With PBEsol on HSE06 geometries, we obtain for the Al_Si–O_i pair in 4H-SiC (P6_3mc, #186) (4H polytype, charge 0, spin 1/2, on the quasi-cubic site of Si, about Cs symmetry, nucleus: C with 1 O at 1.37 Å, 2 Si at 1.82 Å and 1 Al at 2.36 Å, with the most spin) an isotropic ¹³C hyperfine coupling constant of 55.0 MHz, an axial component b of the carbon-13 hyperfine tensor (A∥ = a + 2b) of 58.1 MHz and a spin density integrated over the atom's Voronoi cell of 0.579 electrons.